Calculated properties

nickel–tellurium neutral-atom pair in isolation, lowest-energy state found, zero impact parameter, as a function of c.m. collision energy | scalar-relativistic ωB97M-V (remark: not checked against measurements) | distance of closest approach (at 1000 eV): 0.626 Å | distance of closest approach (at 3000 eV): 0.4514 Å
zirconium-alloyed rutile TiO$_2$ containing 1 Zr in place of Ti per 8 formula units, (001) film at +2% biaxial strain, space group C2, the ideal rutile cell's axes a ≤ b, single domain at 0 K and fixed strain | r2SCAN+rVV10 with PBEsol's Born charges and ε∞ (remark: this method missed its lab check; functionals disagree on how polar it is; the cell is polar, so this may be a frozen ferroelectric's response; undoped rutile TiO2 comes out much too soft) | mean static permittivity: 346 | static permittivity normal to the film: 184 | static permittivity along a: 426 | static permittivity along b: 426 | static permittivity along c: 184
Si(100)-(2×1) slab fully H-capped at the dimers, one H per dimer atom, etch step (*Si)2SiCl2 + HCl(g) → (*Si)SiCl3 + *SiH (HCl breaking the Si-Si back bond; once the site has reacted with 1 HCl), 1.18 nm^2 surface supercell | rev-vdW-DF2//r2SCAN+rVV10 (remark: not checked against measurements; other bonds change too) | reaction energy (from the separated reactants to the product): 0.87 eV
wurtzite polymorph of AlN, (0001) growth plane, +1% biaxial strain | r2SCAN (remark: not checked against measurements) | static permittivity perpendicular to c (at fixed strain): 7.94 | static permittivity along c (at fixed strain): 9.35
AlNi$_4$Zr$_5$ in P4/m, r²SCAN geometry | r2SCAN + Boltzmann transport with a constant relaxation time (remark: this method missed its lab check on Hall coefficients for a constant mean free path) | ordinary weak-field Hall coefficient at 295 K (negative if electron-like) (field along a): 2.95 ×10⁻¹⁰ m³/C | ordinary weak-field Hall coefficient at 295 K (negative if electron-like) (field along c): 3.79 ×10⁻¹⁰ m³/C | ordinary weak-field Hall coefficient at 295 K (negative if electron-like) (averaged over directions): 3.23 ×10⁻¹⁰ m³/C
Hf$_{0.5}$Zr$_{0.5}$O$_2$ in the antipolar Pbca structure, dual-substituted on the cation sublattice with 6.25% La and 6.25% Ta, stress-free, Hf$_{14}$Zr$_{14}$La$_2$Ta$_2$O$_{64}$ SQS supercell, one configuration | r2SCAN (remark: not checked against measurements) | energy relative to the polar Pca21 phase: -12.4 meV per formula unit
the reaction PtCl2(CO)2* + Si* → PtCl(CO)2* + SiCl* on Si-terminated PtSi(011) (axes b < a < c) | harmonic transition-state theory on r2SCAN+rVV10//rev-vdW-DF2 (remark: the same calculation in rev-vdW-DF2 missed its lab check on barriers; a bond is so stretched that an adsorbate may be little more than its pieces; the saddle has no imaginary mode on a rigid slab) | log10 of the backward rate constant in s⁻¹ (300 °C, per site at unit coverages): 2.1
hafnium(IV) chloride in P2/c | RPBE//rev-vdW-DF2 (remark: not checked against measurements; has imaginary modes) | energy of formation: -1.77 eV/atom; vs experiment: formation enthalpy -239 kcal/mol
amorphous In-Ga-Zn oxide (In:Ga:Zn = 2:1:3), O atom (bonded to 1 In, 1 Ga and 1 Zn; to 1 In, 2 Ga and 1 Zn without the defect; 3.52 Å from the defect) at interstitial H (charge -1; as H on metal; nearest metals Ga at 1.7 Å, Zn at 2.0 Å, Zn at 2.4 Å, Zn at 2.8 Å and Zn at 3.2 Å) | LAK on r2SCAN geometries (remark: such values missed their lab check; a learned potential made the glass; usually not the lowest form at this charge) | quadrupole coupling C_Q of ¹⁷O: 3.31 MHz
reaction Ru(EtCp)(dmpd)* → Ru(EtCp)* + dmpd* on Ru(10-15), dmpd: 2,4-dimethylpentadienyl | harmonic transition-state theory on optB88-vdW//rev-vdW-DF2 (remark: the same calculation in rev-vdW-DF2 missed its lab check on barriers; the barrier may be far too high, as the path may not begin at the reactant's lowest pose) | log10 of the forward rate constant in s⁻¹ (200 °C): 6.6 | log10 of the forward rate constant in s⁻¹ (300 °C): 7.7 | log10 of the forward rate constant in s⁻¹ (400 °C): 8.4 | log10 of the backward rate constant in s⁻¹ (300 °C, per site at unit coverages): -11.9 | log10 of the reaction probability per collision from the gas (300 °C): 0.0
CoSi(110) (B20 phase) with a clean, flat Si-terminated surface, cleavage plane chosen to leave the surface layer 0.39 Å above the adjacent (Si) layer, primitive (1×1) cell | r2SCAN | relaxation of the top interlayer spacing (negative if it contracts): 1.0 %
a-SiO$_2$ (4.1 OH/nm²), C atom (in a molecule with no bond to the surface; bonded to 2 H, C and I) of intact adsorbed EtI, adsorbate coverage of 0.69 per nm² | HSE06 ΔSCF on r2SCAN+rVV10 geometries (remark: not checked against measurements; one small patch, and a learned potential made the glass; the surface is metastable, as it has a lower form) | core-level C 1s binding-energy shift (relative to C bonded to 2 H, C and I in gaseous EtI): -0.59 eV
zinc monoxide, iridium on the zinc site, charge +3, atom: Zn with 3 O at 1.90 Å, 5.3 Å from the defect | r2SCAN ΔSCF (remark: such values missed their lab check, which had only other elements) | core-level Zn 2p binding-energy shift (relative to the perfect crystal): 1.65 eV | initial-state part of the Zn 2p shift (relative to the perfect crystal): 1.83 eV | final-state (screening) part of the Zn 2p shift (relative to the perfect crystal): -0.18 eV
B$_2$CLaRh$_2$ in I4/mmm, r²SCAN geometry | LAK + Boltzmann transport with a constant mean free path (remark: not checked against measurements) | transverse orbital magnetoresistance Δρ/ρ (averaged over three axes, with field times mean free path at 100 T nm): 1.0 % | transverse orbital magnetoresistance Δρ/ρ (averaged over three axes, with field times mean free path at 1000 T nm): 29 % | longitudinal orbital magnetoresistance Δρ/ρ (averaged over three axes, with field times mean free path at 100 T nm): 0.22 % | longitudinal orbital magnetoresistance Δρ/ρ (averaged over three axes, with field times mean free path at 1000 T nm): 7.2 %
clean C54-TiSi$_2$(001), reaction Hf(NMe2)4 → Hf(NMe2)3* + NMe2* (Hf(NMe2)4 = tetrakis(dimethylamido)hafnium) at a full inhibitor layer of aniline (bound by aniline → C6H6N* + H*; 4.5 per nm²), less one molecule per cell,, simulation cell cross-section 1.57 nm² | r2SCAN+rVV10 (remark: other bonds change too; the slab has a lower form) | reacting Hf-N distance at the transition state: 3.03 Å | reacting N-Ti distance at the transition state: 2.21 Å
Al(C$_2$H$_5$)$_2$Br(a) → Al(C$_2$H$_5$)$_2$(a) + Br(a) on Al$_3$Sc(111)-Al/Sc | rev-vdW-DF2 (remark: this method puts whole depositions too far uphill) | reaction energy (each species adsorbed separately): -0.16 eV
a-TiO$_2$ (4.1 OH/nm²), reaction O-H* + Ru(tmm)(CO)3 → O-Ru(CO)3(tmm·H)* (Ru(tmm)(CO)3 = tricarbonyl(trimethylenemethane)ruthenium) at a full inhibitor layer of aniline (bound by aniline + OH* → C6H6N* + H2O; 2.7 per nm²), less one molecule per cell,, simulation cell cross-section 1.46 nm² | HSE06-D3(BJ)//r2SCAN+rVV10 (remark: not checked against measurements; one patch of a glass that a learned potential made) | reaction energy (from the separated reactants to the adsorbed products): -0.95 eV
aqueous cleavage of the Si-O bond of Si(OH)2-O in the ring Si(OH)2O(SiH2O)4 (a cluster model of SiO2) by F⁻, explicit solvation by 3 further H2O, 1 mol dm⁻³ etchant, by an associative mechanism | ωB97M-V/C-PCM//B3LYP-D4 (remark: this method missed its lab check) | Gibbs energy barrier at 25 °C (largest rise from the reactants or any minimum reached first): 47.3 kJ/mol | log10 of the Eyring rate per bond in s⁻¹ (25 °C, 1 mol/L of etchant): 4.5
bare c(4×4)β-reconstructed GaAs(001) surface, reaction Si2H6(g) → SiH3* + SiH3* (dissociative adsorption) at the two atoms of one dimer (bare As and bare As), at the center dimer of a dimer block, 1.28 nm² supercell | r2SCAN+rVV10 (remark: other bonds change too) | zero-point correction to the reaction energy (from the separated reactants to the product): 0.03 eV
W(110), with half a layer of O in threefold hollows (2×1), reaction aniline → C6H6N* + H* (by C-H scission, with the H going to the surface's O), 1.13 nm² cell | RPBE//r2SCAN+rVV10 (remark: r2SCAN+rVV10 missed its lab check on barriers) | activation barrier (from the adsorbed state): 1.46 eV | transition-state energy (relative to the separated reactants): 1.52 eV
O interstitial in amorphous In-Ga-Zn-O (In:Ga:Zn = 2:1:2), site forming a peroxide in charge state 0, one O bonded to Zn (2.00 Å) and In (2.14 Å), the other to Zn (1.93 Å) and In (2.27 Å), Fermi level at the CBM, relative to ½O$_2$ | HSE06 (remark: a learned potential made the glass; not checked against measurements, and a related check on crystals missed; a single hole may be bound too weakly; one site in one model) | formation energy (charge -1): 0.74 eV
protonolysis reaction BCl$_3$(g) + CH$_3$CH(CH$_3$)OH(g) → BCl$_2$OCH(CH$_3$)$_2$(g) + HCl(g) | CCSD(T)//ωB97X-D3(BJ) | reaction enthalpy at 298 K: -72.6 kJ/mol
gas-phase reaction Ru(EtCp)Et(CO)2 → Ru(EtCp)Et(CO) + CO | a collision-limit estimate on ωB97M(2)//PBE0-D3(BJ) (remark: not checked against measurements) | log10 of an upper bound on the high-pressure rate constant in s⁻¹ (200 °C): 2.0 | log10 of an upper bound on the high-pressure rate constant in s⁻¹ (300 °C): 4.8 | log10 of an upper bound on the high-pressure rate constant in s⁻¹ (400 °C): 6.8
HCl-modified α-Al$_2$O$_3$(0001) (5.1 molecules/nm² adsorbed on the bare surface), 1.37 nm^2 surface supercell | r2SCAN+rVV10 | highest occupied level of the slab's upper half (relative to vacuum): -8.72 eV | lowest unoccupied level of the slab's upper half (relative to vacuum): -2.62 eV
Ta at the bcc Mo Σ11 (113)[1$\bar{1}$0] symmetric tilt boundary, one impurity atom per 0.99 nm² | RPBE (remark: the same calculation in r2SCAN missed its lab check) | segregation energy from a substitutional site in bulk Mo (negative if bound) (most stable site): -0.40 eV
InFCl → InCl + F (gas phase) | ωB97M-V//ωB97X-D3(BJ) (remark: not checked against measurements) | bond dissociation energy at 0 K: 2.70 eV
wurtzite Zn$_{0.67}$Mg$_{0.33}$O with Li on 8.33% of the cation sites and compensating vacancies on 4.17% of the O sites, zero stress, single Zn$_{28}$Mg$_{16}$Li$_4$O$_{46}$ SQS, monodomain state | r2SCAN (remark: not checked against measurements) | elastic constant C11: 177 GPa | elastic constant C12: 101 GPa | elastic constant C13: 89 GPa | elastic constant C33: 163 GPa | elastic constant C44: 40 GPa
fcc Cu(110) with one adsorbed O atom per cell, 108 Å² surface cell | r2SCAN | mean Cu-O bond length between added atoms and the substrate: 2.08 Å
gas-phase dissociation SnCl3(OiPr) → SnCl3 + OiPr | r2SCAN-D4//ωB97X-D3(BJ) (remark: not checked against measurements) | bond dissociation energy at 0 K: 2.92 eV
the reaction SiClF2* → SiClF* + F* on Ni/Si-terminated NiSi(111) | harmonic transition-state theory on RPBE//rev-vdW-DF2 | log10 of the forward rate constant in s⁻¹ (200 °C): 3.7 | log10 of the forward rate constant in s⁻¹ (300 °C): 5.2 | log10 of the forward rate constant in s⁻¹ (400 °C): 6.3 | log10 of the backward rate constant in s⁻¹ (300 °C, per site at unit coverages): 2.5
interstitially incorporated O$_2$ molecule in amorphous indium-gallium oxide (In:Ga molar ratio of 1:2), charge -1, as a superoxide ion, with O bonded to In at 2.35 Å, and O bonded to Ga at 2.05 Å, Ga at 2.10 Å | r2SCAN (remark: a learned potential made the glass) | O-O bond length: 1.318 Å | highest harmonic wavenumber of the defect's atoms, with the host held: 1176 cm-1 | mean Bader charge of that O: -0.40 e
surface step TaI$_2$* + H* ⟶ TaI* + HI* on TaSi$_2$(10$\bar{1}$2) terminated by Si | optB88-vdW//rev-vdW-DF2 (remark: this method puts whole depositions too far uphill; the surface itself rearranges) | reaction energy (each species adsorbed separately): 1.53 eV